- SiOCH, modeled as methylated amorphous SiO2 with 2.8 Si-CH3 and 1.4 OH per nm², reaction OH* + Hhfac → hfac* + H2O (Hhfac = hexafluoroacetylacetone (enol)), 1.45 nm² cell: r2SCAN+rVV10 (remark: one patch of a glass that a learned potential made; the slab may have a lower form) r(Si–O) for the bond formed, product structure 1.65 Å